Simulation summary

Within r2SCAN meta-GGA, Tb2Rh3Ge5 in Ibam is found to have a minimum rhodium–germanium bond distance d_min of 2.37 Å and a minimum terbium–germanium bond distance d_min of 2.96 Å.